Calculated properties

With HSE06 hybrid DFT, we obtain for a scandium dopant on an aluminum site (ScAl) in α-Al2O3 (charge +1, spin 1/2, about C1 symmetry, nucleus: O with 3 Al at 1.86 to 2.01 Å, with the most spin) a Fermi contact hyperfine coupling a_iso of ¹⁷O of -46.9 MHz, an anisotropic ¹⁷O hyperfine coupling constant b (A∥ = a + 2b) of -96.9 MHz, an e²qQ/h for ¹⁷O of -10.5 MHz, a η_Q of 0.25, an atomic spin population (Voronoi partitioning) of 0.607 electrons and a net s-electron spin within the atom's projector augmented-wave sphere of 0.010 electrons.